Simulation summary

formula & space group & case & functional & remark & result \\
\hline
Si$_4$CSnGe$_2$ & Cm & - & r2SCAN & - & formation enthalpy 0.34 eV atom⁻¹ \\
Ba$_2$Mg$_3$Si$_4$ & P$\bar{1}$ & strontium substitutional on barium (14-fold site), 1/8 substitution & HSE06 & - & ΔE$_{sub}$ 0.20 eV \\
Ti2Pd3Au4 & C2/m & - & r²SCAN+rVV10+SOC & - & theoretical band-gap energy 0.00 eV \\
SnGe$_{14}$Si & R3m & neutral germanium vacancy defect (site 9 of 14), 48-atom host supercell & PBEsol & doubtful & total spin moment m$_s$ of the cell 0.311 Bohr magnetons; largest atomic spin magnetic moment 0.037 Bohr magnetons \\
Ba$_2$MgH$_6$ & Fm$\bar{3}$m & antimony substitutional on magnesium, 1/8 substitution & WC & - & total spin moment m$_s$ of the cell 0.927 Bohr magnetons; largest atomic spin magnetic moment 0.206 Bohr magnetons \\
Zr$_4$GaSnC$_2$ & P$\bar{6}$m2 & - & LDA & doubtful: it includes the strain energy of another functional's geometry & formation enthalpy -0.84 eV atom⁻¹ \\
MgNbCo$_2$ & Fm$\bar{3}$m & (110) facet, 6.3 Å thin film & r²SCAN+rVV10 & - & vacuum work function 4.44 eV \\
B2 PdCu & Pm$\bar{3}$m & germanium substitutional on copper, 1/16 substitution & HSE06 & - & D(E) averaged from about 0.4 eV below to about 0.4 eV above E$_F$ 0.217 states/eV per atom \\